DFT results

* ordered InP₀.₄As₀.₆ [R3m]: PBEsol volume 27 Å³/atom
* willemite-II Si3N4 [I-43d], -1% uniaxial strain along [111]: GFN1-xTB (tight binding) lowest optical phonon at the zone centre (negative if imaginary) 233.4 cm⁻¹